Simulation summary

AgMg2GaSe4 (Pmn21) was studied in r2SCAN with the gap of HSE06, with independent particles, where its film extinction coefficient at 532 nm equals 0.00 and its Re(ñ) of the film at 532 nm equals 2.52. the magnesium tin oxide MgSnO₃ (R3c) was studied in r2SCAN with the gap of HSE06, with independent particles, where its film extinction coefficient at 532 nm equals 0.00 and its Re(ñ) of the film at 532 nm equals 1.91. the copper molybdenum oxide Cu₂MoO₅ (C2/m) was studied in r2SCAN with the gap of HSE06, with independent particles, where its film extinction coefficient at 532 nm equals 0.00 and its Re(ñ) of the film at 532 nm equals 2.28. Within r2SCAN with the gap of HSE06, with independent particles, Nb₂As₄O₁₁ (P1̄) is found to have a film extinction coefficient at 532 nm of 0.00 and a Re(ñ) of the film at 532 nm of 2.16. Within r2SCAN with the gap of HSE06, with independent particles, BaSb₂O₆ (P3̄1m) is found to have a film extinction coefficient at 532 nm of 0.00 and a Re(ñ) of the film at 532 nm of 1.82. Within r2SCAN with the gap of HSE06, with independent particles, Rb2Hg(TeO3)2 (R-3m) is found to have a film extinction coefficient at 532 nm of 0.00 and a Re(ñ) of the film at 532 nm of 1.92. Within r2SCAN with the gap of HSE06, with independent particles, K2GeSe3 (P-1) is found to have a film extinction coefficient at 532 nm of 0.00 and a Re(ñ) of the film at 532 nm of 2.25.